DFT results

formula  system  method  remark  result
pristine Ru(0001)  reaction C8H18O3P* + H2O → OctPO3H2 + OH* at a full inhibitor layer of octylphosphonic acid (bound by OctPO3H2 → PC8H18O3* + ½ H2; 5.7 per nm²), slab cell with a surface area of 1.57 nm²  r2SCAN+rVV10  other bonds change too  partial charge of the reacting H atom at the transition state from Bader analysis 0.66 e
pristine Cu(111)  reaction Ru(EtCp)2 → C14H17Ru* + H* (by C-H scission; Ru(EtCp)2 = bis(ethylcyclopentadienyl)ruthenium) at a full inhibitor layer of 1-hexene (bound by BuCHCH2 → C6H11* + ½ H2; 2.7 per nm²), less one molecule per cell,, slab cell with a surface area of 1.48 nm²  r2SCAN+rVV10  an unconfirmed saddle  partial charge of the reacting C atom at the transition state from Bader analysis -0.29 e; partial charge of the reacting H atom at the transition state from Bader analysis -0.06 e
non-crystalline HfO2 with 6.7 surface OH groups per square nanometer  reaction O-H* + InMe3 → O-InMe2* + CH4 (InMe3 = trimethylindium) at a full inhibitor layer of aniline (bound by aniline + OH* → C6H6N* + H2O; 4.2 per nm²), less one molecule per cell,, slab cell with a surface area of 1.19 nm²  HSE06-D3(BJ)//r2SCAN+rVV10  not checked against measurements; one patch of a glass that a learned potential made  ΔETS (vs. separated reactants) -0.36 eV; activation energy Ea referenced to the adsorbed state 0.47 eV; inhibitor-induced shift in transition-state energy (inhibited minus uninhibited surface, each at its best site) 0.48 eV; reaction energy from the separated reactants to the adsorbed products -2.13 eV; reaction energy from the separated reactants to the separated products -1.93 eV
non-crystalline Al2O3 with 7.2 surface OH groups per square nanometer  reaction O-H* + MoO2(acac)2 → O-MoO2(acac)* + Hacac (MoO2(acac)2 = bis(acetylacetonato)dioxomolybdenum) at a full inhibitor layer of aniline (bound by aniline + OH* → C6H6N* + H2O; 4.5 per nm²), less one molecule per cell,, slab cell with a surface area of 1.11 nm²  optB88-vdW//r2SCAN+rVV10  not checked against measurements; a higher saddle may lie on the way; one patch of a glass that a learned potential made; the slab has a lower form; the top may be a constrained point on the way into the layer  ΔETS (vs. separated reactants) 2.58 eV
amorphous WO3 (OH coverage 4.1 nm⁻²) as native tungsten oxide, functionalized via O-H* + MoO2Br2 → O-MoO2Br* + HBr  reaction MoO2Br* + H2 → MoHO2* + HBr, 1.46 nm² periodic slab, gas held at 10 Pa  transition-state theory on rev-vdW-DF2//r2SCAN+rVV10  not checked against measurements; one patch of a glass that a learned potential made  common logarithm of the net per-site reaction rate in s⁻¹ at 150 °C, competition from other reactions ignored -9.5; common logarithm of the net per-site reaction rate in s⁻¹ at 250 °C, competition from other reactions ignored -7.1; common logarithm of the net per-site reaction rate in s⁻¹ at 350 °C, competition from other reactions ignored -5.6; common logarithm of the net per-site reaction rate in s⁻¹ at 450 °C, competition from other reactions ignored -4.4
pristine cubic TaN(100), distorted  reaction [C2H3O2]* + Ta(NMe2)5 → NMe2* + [C2H3O2]Ta(NMe2)4* (Ta(NMe2)5 = pentakis(dimethylamido)tantalum) at a full inhibitor layer of acetic acid (bound by AcOH → C2H3O2* + ½ H2; 5.2 per nm²), 1.54 nm² periodic slab, gas held at 10 Pa  transition-state theory on optB88-vdW//r2SCAN+rVV10  not checked against measurements; a structure isn't fully relaxed; from a constrained structure, not a true saddle; its electronic state is in doubt; the ideal slab's distortion is peculiar to this cell; with estimated vibrations  activation energy for reaction out of the adsorbed state from the Arrhenius equation at 250 °C 3.93 eV; lg(k/s⁻¹) for the reaction starting from the adsorbed state, 250 °C -27.7
hydroxylated hexagonal La2O3(0001), with 10.0 OH per nm²  reaction O-H* + HfCl4 → O-HfCl3* + HCl at a full inhibitor layer of aniline (bound by aniline + OH* → C6H6N* + H2O; 3.3 per nm²), less one molecule per cell,, 1.20 nm² cell, gas at 10 Pa  transition-state theory on ωB97M-V//r2SCAN+rVV10  not checked against measurements; from a constrained structure, not a true saddle; the slab has a lower form; the surface has many forms, and lower ones may exist; the true top may be higher; with estimated vibrations  activation energy for reaction out of the adsorbed state from the Arrhenius equation at 250 °C 0.67 eV; lg(k/s⁻¹) for the reaction starting from the adsorbed state, 250 °C 8.5; log10 of the probability of reaction per gas-surface collision at 250 °C 0.0
Si(100)-(2×1), with one OH and one H on each dimer, and every OH on the same side of the row  tetrakis(ethylmethylamido)hafnium adsorbed, 1.18 nm² cell  optB88-vdW//r2SCAN+rVV10  not checked against measurements; crowded by its periodic images  molecular adsorption energy (negative if bound) -1.50 eV
methylated amorphous SiO2 (a model of SiOCH), with 2.8 Si-CH3 and 1.4 OH per nm²  reaction O-[C3H9Si]* + SiH(NMe2)3 → O-SiH(NMe2)2* + [C3H9Si]NMe2 (SiH(NMe2)3 = tris(dimethylamino)silane) at a full inhibitor layer of (dimethylamino)trimethylsilane (bound by SiMe3(NMe2) + H* → SiC3H9* + C2H7N; 0.7 per nm²), 1.45 nm² cell, gas at 10 Pa  transition-state theory on rev-vdW-DF2//r2SCAN+rVV10  not checked against measurements; from a constrained structure, not a true saddle; one patch of a glass that a learned potential made; the slab may have a lower form; with estimated vibrations  common logarithm of the net per-site reaction rate in s⁻¹ at 150 °C, competition from other reactions ignored -19.4; common logarithm of the net per-site reaction rate in s⁻¹ at 250 °C, competition from other reactions ignored -16.3; common logarithm of the net per-site reaction rate in s⁻¹ at 350 °C, competition from other reactions ignored -14.2
bare (100) face of TiN  reaction Ru(tmm)(CO)3 → Ru(tmm)(CO)2* + CO* (Ru(tmm)(CO)3 = tricarbonyl(trimethylenemethane)ruthenium) at a full inhibitor layer of diethyl disulfide (bound by Et2S2 → 2 C2H5S*; 2.8 per nm²), slab cell with a surface area of 1.78 nm²  r2SCAN+rVV10  not checked against measurements  ΔETS (vs. separated reactants) 1.97 eV; inhibitor-induced shift in transition-state energy (inhibited minus uninhibited surface, each at its best site) 2.74 eV; reaction energy from the separated reactants to the adsorbed products 0.75 eV
bare NiSi(010) slab cut from the Pnma cell with b as its shortest edge  reaction HfCp(NMe2)3 → C11H22HfN3* + H* (by C-H scission; HfCp(NMe2)3 = (cyclopentadienyl)tris(dimethylamido)hafnium), 1.13 nm² periodic slab, gas held at 10 Pa  transition-state theory on r2SCAN+rVV10  this method missed its lab check on sticking probabilities; crowded by its periodic images; the slab has a lower form  activation energy for reaction out of the adsorbed state from the Arrhenius equation at 250 °C 1.08 eV; log10 A (s⁻¹), reaction from the adsorbed state, 250 °C 11.0; lg(k/s⁻¹) for the reaction starting from the adsorbed state, 250 °C 0.6; log10 of the rate constant of the reverse reaction in s⁻¹ at 250 °C 8.2; log10 of the probability of reaction per gas-surface collision at 250 °C -0.4
bare Co(0001)  reaction CCTBA → Co2(CO)5(C6H10)* + CO* (CCTBA = dicobalt hexacarbonyl tert-butylacetylene), 1.47 nm² cell  r2SCAN+rVV10  this method missed its lab check on barriers; from a constrained structure, not a true saddle  activation energy Ea referenced to the adsorbed state 0.35 eV; ΔETS (vs. separated reactants) -4.24 eV
non-crystalline Si3N4 with 4.3 surface NH2 and 4.3 surface NH per square nanometer  H2O adsorbed on a full inhibitor layer of butanoic acid (bound by nPrCOOH + NH2* → C4H7O2* + NH3; 4.3 per nm²), slab cell with a surface area of 1.16 nm²  r2SCAN+rVV10  one patch of a glass that a learned potential made; the slab has a lower form  closest O···H contact, O of the molecule to H of the surface 1.97 angstrom; closest H···N contact, H of the molecule to N of the surface 2.11 angstrom; closest H···O contact, H of the molecule to O of the surface 2.21 angstrom; net molecular charge in the adsorbed state (Bader partitioning) -0.02 e
bare Mo(110)  Mo(CO)6 adsorbed on a full inhibitor layer of HCOOH (bound by HCOOH → CHO2* + ½ H2; 7.2 per nm²), less one molecule per cell,, 1.54 nm² cell, gas at 10 Pa  transition-state theory on rev-vdW-DF2//r2SCAN+rVV10  not checked against measurements; with estimated vibrations  log10(equilibrium coverage) of the molecularly adsorbed species at 250 °C, as a fraction of sites and with reactions neglected -9.0
amorphous Ta2O5 with 4.7 OH per nm² on which Mo(cht)(CO)3 has adsorbed as Mo(cht)(CO)2* with release of CO  reaction Mo(cht)(CO)2* + H2 → MoH(CO)2(cht·H)* (with further changes of bonds), 1.27 nm² periodic slab, gas held at 10 Pa  transition-state theory on r2SCAN+rVV10  not checked against measurements; a higher saddle may lie on the way; one patch of a glass that a learned potential made; other bonds change too; the product can fall back, so it assumes a further step that takes 1 s; the slab has a lower form  common logarithm of the net per-site reaction rate in s⁻¹ at 150 °C, competition from other reactions ignored -17.9; common logarithm of the net per-site reaction rate in s⁻¹ at 250 °C, competition from other reactions ignored -16.5; common logarithm of the net per-site reaction rate in s⁻¹ at 350 °C, competition from other reactions ignored -15.7; common logarithm of the net per-site reaction rate in s⁻¹ at 450 °C, competition from other reactions ignored -15.0
tungsten (110) surface with an ordered (2×1) oxygen adlayer in three-fold hollows at half-monolayer coverage  reaction RuCp2 → Ru(C5H5)* + C5H5* (RuCp2 = bis(cyclopentadienyl)ruthenium), 1.13 nm² periodic slab, gas held at 10 Pa  transition-state theory on r2SCAN+rVV10  this method missed its lab check on sticking probabilities; a lower path may exist; the saddle may be that of another motion; with estimated vibrations  log10 A (s⁻¹), reaction from the adsorbed state, 250 °C 12.1; lg(k/s⁻¹) for the reaction starting from the adsorbed state, 250 °C -2.8
bare Pt(111)  reaction Hf(MeCp)2Me(OMe) → C14H19HfO* + H* (by C-H scission; Hf(MeCp)2Me(OMe) = methoxo(methyl)bis(methylcyclopentadienyl)hafnium), 1.07 nm² cell  RPBE//r2SCAN+rVV10  r2SCAN+rVV10 missed its lab check on barriers; its electronic state is in doubt  activation energy Ea referenced to the adsorbed state 1.52 eV; ΔETS (vs. separated reactants) 1.51 eV
hydroxylated m-ZrO2(-111) with 4.5 bridging OH/nm²  reaction [C2H5O]* + MoCl5 → Cl* + [C2H5O]MoCl4 at a full inhibitor layer of ethanol (bound by EtOH + OH* → C2H5O* + H2O; 4.5 per nm²), slab cell with a surface area of 1.33 nm²  r2SCAN+rVV10  not checked against measurements  reaction energy from the separated reactants to the separated products -0.66 eV
bare WC(0001), W-terminated  reaction Ru(dmbd)(CO)3 → C9H9O3Ru* + H* (by C-H scission; Ru(dmbd)(CO)3 = tricarbonyl(2,3-dimethylbutadiene)ruthenium), 0.88 nm² periodic slab, gas held at 10 Pa  transition-state theory on rev-vdW-DF2//r2SCAN+rVV10  this method missed its lab check on sticking probabilities; a lower path may exist; crowded by its periodic images; with estimated vibrations  activation energy for reaction out of the adsorbed state from the Arrhenius equation at 250 °C 0.66 eV; lg(k/s⁻¹) for the reaction starting from the adsorbed state, 250 °C 6.9; log10 of the rate constant of the reverse reaction in s⁻¹ at 250 °C -2.1; log10 of the probability of reaction per gas-surface collision at 250 °C 0.0
non-crystalline InGaZnO4 with 6.9 surface OH groups per square nanometer  reaction O-H* + HfCp(NMe2)3 → O-Hf(NMe2)3* + CpH (HfCp(NMe2)3 = (cyclopentadienyl)tris(dimethylamido)hafnium), slab cell with a surface area of 1.16 nm²  rev-vdW-DF2//r2SCAN+rVV10  r2SCAN+rVV10 missed its lab check on barriers; a higher saddle may lie on the way; crowded by its periodic images; one patch of a glass that a learned potential made; the slab has a lower form  activation energy Ea referenced to the adsorbed state 0.84 eV; ΔETS (vs. separated reactants) -1.30 eV
Si0.5Ge0.5(100), with OH on each dimer's Si and H on its Ge, on alternate sides of the row  reaction MoO2Cl2 → MoOCl2(H)* + O* (in which the surface's Si-Ge bond parts, with what it took from the surface in brackets, with further changes of bonds), 1.22 nm² cell, gas at 10 Pa  transition-state theory on rev-vdW-DF2//r2SCAN+rVV10  this method missed its lab check on sticking probabilities; a lower, reacted state exists; one random arrangement of the alloy; other bonds change too; the product can fall back, so it assumes a further step that takes 1 s; with estimated vibrations  common logarithm of the net per-site reaction rate in s⁻¹ at 150 °C, competition from other reactions ignored -2.4; common logarithm of the net per-site reaction rate in s⁻¹ at 250 °C, competition from other reactions ignored -2.3; common logarithm of the net per-site reaction rate in s⁻¹ at 350 °C, competition from other reactions ignored -3.5; common logarithm of the net per-site reaction rate in s⁻¹ at 450 °C, competition from other reactions ignored -5.0
rutile SnO2(110), hydroxylated (terminal OH: 4.7 nm⁻², bridging OH: 4.7 nm⁻²)  reaction O-[C3H9Si]* + MoCl5 → O-MoCl4* + [C3H9Si]Cl at a full inhibitor layer of (dimethylamino)trimethylsilane (bound by SiMe3(NMe2) + H* → SiC3H9* + C2H7N; 2.3 per nm²), less one molecule per cell,, slab cell with a surface area of 1.29 nm²  HSE06-D3(BJ)//r2SCAN+rVV10  not checked against measurements; a higher saddle may lie on the way; an unconfirmed saddle; sensitive to the slab's thickness  ΔETS (vs. separated reactants) 2.29 eV; activation energy Ea referenced to the adsorbed state 3.88 eV